First-principles data

When AlGa$_2$N$_3$ (P3m1, no. 156) (+3% equibiaxial strain in (0001)) is calculated with GGA-PBEsol, the lattice strain perpendicular to the (0001) planes is -1.199 %. We ran GGA-PBE on Ta$_5$ZrC$_6$ (P$\bar{3}$m1, no. 164) (-1% equibiaxial strain in (0001)) and found that its lattice strain perpendicular to the (0001) planes is 0.701 %. We ran PBE+D3(BJ) on Bi2SSeTe (R3m) (-1% biaxial strain in the (0001) plane) and found that its lattice strain perpendicular to the (0001) planes is 1.098 %. We ran GGA-PBE on TiHf$_2$C$_3$ (P$\bar{3}$m1, no. 164) (-0.75% equibiaxial strain in (0001)) and found that its lattice strain perpendicular to the (0001) planes is 0.406 %. When Ga$_3$Hf$_5$ (P6$_3$/mcm, no. 193) (-1.2% equibiaxial strain in (0001)) is calculated with r²SCAN, the lattice strain perpendicular to the (0001) planes is 0.727 %. We ran rev-vdW-DF2 on Hf$_2$Si$_3$C$_4$Ge (R3m, no. 160) (-1.5% equibiaxial strain in (0001)) and found that its lattice strain perpendicular to the (0001) planes is 0.680 %. We ran GGA-PBE on Ni$_3$IrSi$_8$ (R$\bar{3}$m, no. 166) (+2.4% equibiaxial strain in (0001)) and found that its lattice strain perpendicular to the (0001) planes is -1.493 %. When Pb$_5$S$_3$Se$_2$ (R$\bar{3}$m, no. 166) (+4.5% equibiaxial strain in (0001)) is calculated with GGA-PBEsol, the lattice strain perpendicular to the (0001) planes is -5.218 %. When NiCo$_3$Si$_4$ (R3, no. 146) (+0.75% equibiaxial strain in (0001)) is calculated with GGA-PBEsol, the lattice strain perpendicular to the (0001) planes is -0.563 %. When MoSeTe (R3m, no. 160) (+1% equibiaxial strain in (0001)) is calculated with PBE+D3(BJ), the lattice strain perpendicular to the (0001) planes is -0.687 %. We ran GGA-PBE on ZrTi4V2N7 (R3m) (+2% biaxial strain in the (0001) plane) and found that its lattice strain perpendicular to the (0001) planes is -1.581 %. When Al$_3$Ga$_5$Se$_6$S$_2$ (P3m1, no. 156) (+2% equibiaxial strain in (0001)) is calculated with PBE+D3(BJ), the lattice strain perpendicular to the (0001) planes is -1.140 %. We ran GGA-PBEsol on Ga3Al2As4Sb (R3m) (-0.8% biaxial strain in the (0001) plane) and found that its lattice strain perpendicular to the (0001) planes is 0.401 %. We ran GGA-PBE on hexagonal lanthanum chloride (P6$_3$/m, no. 176) (+2.4% equibiaxial strain in (0001)) and found that its lattice strain perpendicular to the (0001) planes is -2.007 %. When GaInSe$_2$ (P$\bar{6}$m2, no. 187) (+0.8% equibiaxial strain in (0001)) is calculated with r2SCAN+D3(BJ), the lattice strain perpendicular to the (0001) planes is -0.423 %. We ran GGA-PBE on NbTiHfN$_3$ (P3m1, no. 156) (-0.8% equibiaxial strain in (0001)) and found that its lattice strain perpendicular to the (0001) planes is 0.750 %. When Mo$_2$SSe$_3$ (P$\bar{6}$m2, no. 187) (+0.75% equibiaxial strain in (0001)) is calculated with PBE+D3(BJ), the lattice strain perpendicular to the (0001) planes is -0.293 %. We ran PBE+D3(BJ) on WMoS4 (P-3m1) (-2% biaxial strain in the (0001) plane) and found that its lattice strain perpendicular to the (0001) planes is 0.679 %. When high tridymite (silica) (+2.4% equibiaxial strain in (0001)) is calculated with GGA-PBEsol, the lattice strain perpendicular to the (0001) planes is -1.692 %. We ran GGA-PBE on Al2InGaO6 (P-3m1) (+1.6% biaxial strain in the (0001) plane) and found that its lattice strain perpendicular to the (0001) planes is -1.191 %. We ran GGA-PBEsol on InScY$_2$N$_4$ (R3m, no. 160) (-3% equibiaxial strain in (0001)) and found that its lattice strain perpendicular to the (0001) planes is 1.700 %. When PtSrSb (P$\bar{6}$m2, no. 187) (-0.75% equibiaxial strain in (0001)) is calculated with GGA-PBEsol, the lattice strain perpendicular to the (0001) planes is 0.896 %. We ran GGA-PBEsol on In$_2$Ni$_3$Pd (P$\bar{6}$m2, no. 187) (-1.5% equibiaxial strain in (0001)) and found that its lattice strain perpendicular to the (0001) planes is 1.014 %. We ran PBE+D3(BJ) on SbVS$_4$ (P3m1, no. 156) (-2% equibiaxial strain in (0001)) and found that its lattice strain perpendicular to the (0001) planes is 1.283 %.